Al-substituting Cl at the [001] symmetric tilt Σ5 (310) grain boundary in CsCl-type RhAl, substituting for Al 1.2 Å from the boundary plane, one solute atom per 0.84 nm² by r²SCAN (remark: not checked against measurements) -> segregation energy from a substitutional site in bulk RhAl (negative if bound) -1.33 eV